Computed values

| formula | space group | method | result |
|---|---|---|---|
| C11H12F2O4 | C2 | r2SCAN+rVV10 | 2p orbital population per F atom (occupied states) 5.3; fluorine 2p band centre (filled states only, valence band top at zero) -5.95 eV |
| Ru₅ZnSi₄ | #123 | r2SCAN meta-GGA | 4d orbital population per Ru atom (occupied states) 7.6; centroid of the occupied Ru 4d PDOS (E_F = 0) -2.85 eV; 3d orbital population per Zn atom (occupied states) 9.9; centroid of the occupied Zn 3d PDOS (E_F = 0) -7.06 eV; 3p orbital population per Si atom (occupied states) 2.6; centroid of the occupied Si 3p PDOS (E_F = 0) -5.01 eV |
| Zn2InAl2 | I4/mmm | r2SCAN meta-GGA | 3d orbital population per Zn atom (occupied states) 9.9; centroid of the occupied Zn 3d PDOS (E_F = 0) -7.84 eV; 5s orbital population per In atom (occupied states) 1.5; centroid of the occupied In 5s PDOS (E_F = 0) -4.57 eV; 5p orbital population per In atom (occupied states) 2.1; centroid of the occupied In 5p PDOS (E_F = 0) -3.47 eV |
| KScSnF₆ | #143 | r2SCAN meta-GGA | 5p orbital population per Sn atom (occupied states) 0.8; tin 5p band centre (filled states only, valence band top at zero) -3.56 eV; 2p orbital population per F atom (occupied states) 5.6; fluorine 2p band centre (filled states only, valence band top at zero) -3.34 eV |
| Ho2Ge2O7 | P41212 | r2SCAN meta-GGA | 5d orbital population per Ho atom (occupied states) 1.1; holmium 5d band centre (filled states only, valence band top at zero) -2.35 eV; 4s orbital population per Ge atom (occupied states) 0.5; germanium 4s band centre (filled states only, valence band top at zero) -6.56 eV; 4p orbital population per Ge atom (occupied states) 1.0; germanium 4p band centre (filled states only, valence band top at zero) -3.49 eV |
| MoPt12Zn3 | P4/mmm | r2SCAN meta-GGA | 4d orbital population per Mo atom (occupied states) 5.1; centroid of the occupied Mo 4d PDOS (E_F = 0) -3.59 eV; 5d orbital population per Pt atom (occupied states) 9.0; centroid of the occupied Pt 5d PDOS (E_F = 0) -3.53 eV; 3d orbital population per Zn atom (occupied states) 10; centroid of the occupied Zn 3d PDOS (E_F = 0) -7.10 eV |
| LaSc₃Au₂ | #26 | r2SCAN meta-GGA | 5d orbital population per Au atom (occupied states) 9.5; centroid of the occupied Au 5d PDOS (E_F = 0) -5.26 eV |
| TlGeON | Pca21 | r2SCAN+rVV10 | 4p orbital population per Ge atom (occupied states) 1.1; germanium 4p band centre (filled states only, valence band top at zero) -4.43 eV; 2p orbital population per O atom (occupied states) 4.9; oxygen 2p band centre (filled states only, valence band top at zero) -2.19 eV; 2p orbital population per N atom (occupied states) 4.3; nitrogen 2p band centre (filled states only, valence band top at zero) -3.45 eV |